Computed values

LaRuPdGe2 (I-4m2) by r2SCAN => partial DOS of La 5d states at EF per eV and La atom 0.66, partial DOS of La 4f states at EF per eV and La atom 0.084, partial DOS of Ru 4d states at EF per eV and Ru atom 0.73, partial DOS of Pd 4d states at EF per eV and Pd atom 0.23, partial DOS of Ge 4s states at EF per eV and Ge atom 0.031, partial DOS of Ge 4p states at EF per eV and Ge atom 0.23
Sc6MgPd5 (Immm) by r2SCAN => partial DOS of Sc 3d states at EF per eV and Sc atom 0.79, partial DOS of Pd 4d states at EF per eV and Pd atom 0.19
Zr3Zn4Al2 (C2/m) by r2SCAN => partial DOS of Zr 4d states at EF per eV and Zr atom 0.95, partial DOS of Zn 3d states at EF per eV and Zn atom 0.017, partial DOS of Al 3p states at EF per eV and Al atom 0.15
La2Ir2Te (P63/mmc) by r2SCAN+rVV10 => partial DOS of La 5d states at EF per eV and La atom 0.12, partial DOS of La 4f states at EF per eV and La atom 0.025, partial DOS of Ir 5d states at EF per eV and Ir atom 0.49, partial DOS of Te 5s states at EF per eV and Te atom 0.002, partial DOS of Te 5p states at EF per eV and Te atom 0.028
In3SnSe4 (I4/mmm) by r2SCAN+rVV10 => partial DOS of In 5s states at EF per eV and In atom 0.42, partial DOS of In 5p states at EF per eV and In atom 0.13, partial DOS of Sn 5s states at EF per eV and Sn atom 0.042, partial DOS of Sn 5p states at EF per eV and Sn atom 0.17, partial DOS of Se 4p states at EF per eV and Se atom 0.31
La2YNi (Cmcm) by r2SCAN => partial DOS of La 5d states at EF per eV and La atom 0.80, partial DOS of La 4f states at EF per eV and La atom 0.090, partial DOS of Y 4d states at EF per eV and Y atom 0.99, partial DOS of Ni 3d states at EF per eV and Ni atom 0.35
V3CrMn4 (P4/mmm) by r2SCAN => partial DOS of V 3d states at EF per eV and V atom 0.49, partial DOS of Cr 3d states at EF per eV and Cr atom 0.37, partial DOS of Mn 3d states at EF per eV and Mn atom 0.26
Ba4SnBi4 (P42/nmc) by r2SCAN+rVV10 => partial DOS of Ba 5d states at EF per eV and Ba atom 0.050, partial DOS of Sn 5s states at EF per eV and Sn atom 0.025, partial DOS of Sn 5p states at EF per eV and Sn atom 0.008, partial DOS of Bi 6s states at EF per eV and Bi atom 0.001, partial DOS of Bi 6p states at EF per eV and Bi atom 0.11